DFT results

Compound & Space group & System & Functional & Calculated smallest direct gap [eV] \\
\hline
cubic K2SnCl6 & #225 & +1% uniaxial strain along [111] & PBEsol & 2.367 \\
MgCd2ZnO4 & #38 & -3.6% biaxial strain in the (001) plane & HSE06+D3(BJ) & 1.857 \\
HfZrO4 & #7 & +2.25% uniaxial strain along [001] & PBEsol & 3.848 \\
HgZnSnS4 & I-4 & -4.5% uniaxial strain along [110] & PBEsol & 1.020 \\